Calculated properties

Compound	Method	Remark	Bond dissociation energy at 0 K [eV]
gas-phase dissociation SiF3(OEt) → SiF3 + OEt	ωB97M-V//ωB97X-D3(BJ)	not checked against measurements; a structure keeps a stray imaginary mode	5.39